reduced-density amorphous InGaZnO₄ (ρ = 5.53 g cm⁻³), O atom (neighbours Ga at 1.87 Å (which has 4 O), Zn at 1.89 Å (4 O), In at 2.06 Å (5 O); 3.23 Å from the defect) at an O vacancy (charge 0; the missing O was bonded to 1 Ga and 3 Zn; nearest metals Zn at 1.7 Å, Ga at 1.8 Å, Zn at 2.2 Å, Zn at 3.3 Å and Zn at 3.5 Å), 1 eV smearing, energy calibration from the experimental ZnO peak position; r2SCAN with half a core hole (remark: not checked against measurements; a learned potential made the glass); O K-edge absorption cross section at the 1st of 4 peaks: 0.63 Mb; maximum cross-section σ_max of O K-edge absorption peak 2 of 4: 0.85 Mb; photoabsorption cross-section σ at the 3rd of 4 O K-edge peaks: 1.09 Mb; σ_peak (O K-edge, peak 4 of 4): 0.46 Mb
amorphous ternary oxide containing gallium and zinc in a mole ratio of 1 to 5, O atom (of a hydroxyl; neighbours Ga at 1.84 Å (which has 4 O), Zn at 2.03 Å (4 O); H at 0.987 Å; 0.99 Å from the defect) at interstitial H (charge +1; as a hydroxyl; nearest metals Zn at 2.3 Å, Zn at 2.4 Å, Zn at 2.4 Å, Ga at 2.6 Å and Zn at 3.1 Å), 1 eV smearing, energy calibration from the experimental ZnO peak position; LAK with a full core hole on r2SCAN geometries (remark: not checked against measurements; a learned potential made the glass; includes a lasting rearrangement of the glass); σ_peak of the O K-edge absorption (single peak): 1.38 Mb